Q: What does r2SCAN+rVV10 give for AlO₈ScTa₂ (Cmmm, orthorhombic)?
A: The average electron effective mass is 1.08 m_0.